Simulation summary

According to the learned potential PET-MAD, at its own relaxed structure and not DFT's, Li3H2 (P-3m1) has a volume in a learned potential, at its own relaxed structure of 10.13 Å³ per atom, a formation energy in a learned potential, at its own relaxed structures of -0.332 eV per atom and an energy above rivals in a learned potential, at its own relaxed structures of 46 meV per atom.
At the the learned potential PET-MAD, at its own relaxed structure and not DFT's level, NaK$_{2}$BF$_{6}$ (I$\bar{4}$2m) shows a volume in a learned potential, at its own relaxed structure of 14.97 Å³ per atom, a formation energy in a learned potential, at its own relaxed structures of -3.089 eV per atom and an energy above rivals in a learned potential, at its own relaxed structures of 59 meV per atom.
At the the learned potential PET-MAD, at its own relaxed structure and not DFT's level, Rh$_{6}$MgLu$_{4}$Ge$_{6}$ (Im$\bar{3}$m) shows a volume in a learned potential, at its own relaxed structure of 17.34 Å³ per atom, a formation energy in a learned potential, at its own relaxed structures of -0.957 eV per atom and an energy above rivals in a learned potential, at its own relaxed structures of -14 meV per atom.
According to the learned potential PET-MAD, at its own relaxed structure and not DFT's, LiLu2IrTe2 (P-3m1) has a volume in a learned potential, at its own relaxed structure of 24.85 Å³ per atom, a formation energy in a learned potential, at its own relaxed structures of -1.052 eV per atom and an energy above rivals in a learned potential, at its own relaxed structures of 254 meV per atom.
At the the learned potential PET-MAD, at its own relaxed structure and not DFT's level, IrMoP (P$\bar{6}$2m) shows a volume in a learned potential, at its own relaxed structure of 13.89 Å³ per atom, a formation energy in a learned potential, at its own relaxed structures of -0.528 eV per atom and an energy above rivals in a learned potential, at its own relaxed structures of 57 meV per atom.
According to the learned potential PET-MAD, at its own relaxed structure and not DFT's, AuSe$_{2}$ (Pa$\bar{3}$) has a volume in a learned potential, at its own relaxed structure of 22.75 Å³ per atom, a formation energy in a learned potential, at its own relaxed structures of 0.016 eV per atom and an energy above rivals in a learned potential, at its own relaxed structures of 99 meV per atom.
According to the learned potential PET-MAD, at its own relaxed structure and not DFT's, Li5Pt2P2 (R-3m) has a volume in a learned potential, at its own relaxed structure of 14.68 Å³ per atom, a formation energy in a learned potential, at its own relaxed structures of -0.710 eV per atom and an energy above rivals in a learned potential, at its own relaxed structures of 90 meV per atom.
According to the learned potential PET-MAD, at its own relaxed structure and not DFT's, Ba$_{3}$Ge$_{3}$H$_{2}$ (C2/m) has a volume in a learned potential, at its own relaxed structure of 28.36 Å³ per atom, a formation energy in a learned potential, at its own relaxed structures of -0.657 eV per atom and an energy above rivals in a learned potential, at its own relaxed structures of 21 meV per atom.